Calculated properties

crystal  symmetry  method  remark  result
Si₂N₂O (110)/Bi₂MgO₆ (101) stack, coincidence cell 2  -  r²SCAN+rVV10 with HSE06 band edges  -  valence band discontinuity ΔEv (positive if higher in Si₂N₂O) -0.676 eV; conduction band discontinuity ΔEc (positive if higher in Si₂N₂O) 4.91 eV
Ba₄Cu₂Sc₂O₉  Fmmm, orthorhombic  r2SCAN meta-GGA  -  formation energy from the elements -2.70 eV per atom
Al (111) on MgB₉N (0001)  -  r²SCAN+rVV10  -  minimum distance across the interface d_min 2.33 angstrom; interface dipole 0.215 eV
ScAlN₂ (100) [wurtzite (11-20)]/LuVO₄ (110) stack  -  r²SCAN+rVV10 with HSE06 band edges  -  valence band discontinuity ΔEv (positive if higher in ScAlN₂) 2.43 eV; conduction band discontinuity ΔEc (positive if higher in ScAlN₂) 2.22 eV
Ta₂AlC (0001)/AgAlSe₂ (103) stack  -  r²SCAN+rVV10 with HSE06 band edges  this method failed a lab check: a barrier's change between two metals on one substrate  Schottky barrier height for electrons 1.11 eV; Schottky barrier height for holes 1.20 eV
Ti₂GaN (0001) on Cu₃Au (100), coincidence cell 3  -  r²SCAN+rVV10  -  interfacial work of separation 4.50 J m-2; minimum distance across the interface d_min 2.51 angstrom; Φ(Ti₂GaN) − Φ(Cu₃Au) 0.318 eV
TlInSe₂ (100) on ZnSe (111)A  -  r²SCAN+rVV10  -  interfacial work of separation 0.680 J m-2; minimum distance across the interface d_min 2.41 angstrom; interface dipole 0.651 eV
CuAu-I ordered InGaAs2  P-4m2  r²SCAN+rVV10  -  shear modulus 36 GPa; Young's modulus 91 GPa
Fm-3m Al(111) on Cmcm InI(010)  -  r²SCAN+rVV10  -  minimum distance across the interface d_min 2.97 angstrom; interface dipole 0.215 eV
AlF₃ (112̄0) on Lu₂Ti₂O₇ (110), coincidence cell 2  -  r²SCAN+rVV10  -  interfacial work of separation 1.62 J m-2; minimum distance across the interface d_min 1.77 angstrom; interface dipole 3.83 eV
In₂Ge₂O₇ (110)/Mg₃P₂O₈ (011) stack  -  r²SCAN+rVV10 with HSE06 band edges  -  valence band discontinuity ΔEv (positive if higher in In₂Ge₂O₇) 0.176 eV; conduction band discontinuity ΔEc (positive if higher in In₂Ge₂O₇) -3.19 eV
Pbcn FeAl3Si2(001) on Fm-3m HoAs(100), fit 2  -  r²SCAN+rVV10  -  interfacial work of separation 1.66 J m-2; minimum distance across the interface d_min 2.35 angstrom; Φ(FeAl₃Si₂) − Φ(HoAs) 0.659 eV